Q: What does harmonic transition-state theory on optB88-vdW//rev-vdW-DF2 give for the reaction AlH2Cl* → AlH2* + Cl* on Al-terminated γ-TiAl(110) (remark: the same calculation in rev-vdW-DF2 missed its lab check on barriers)?
A: The base-10 logarithm of the per-site reverse rate constant in s⁻¹ at 300 °C and unit coverages is 11.8 and the log10 of the reactive sticking coefficient at 300 °C is 0.0.